| compound | space group | method | result |
|---|---|---|---|
| vacancy-ordered double perovskite Cl6Rb2W | Fm-3m, No. 225 | DFT (r2SCAN) | N(E) within ~0.2 eV of E_F 1.292 states/eV per atom |
| CTiZr | R3m, No. 160 | DFT (r2SCAN) | ρ_ph(300 K) in the ab plane 24.12 μΩ cm; phonon-limited electrical resistivity ρ_c at 300 K 48.75 μΩ cm; electron-phonon mass enhancement parameter λ 0.391; conduction-electron mean free path at 300 K 5.349 nm |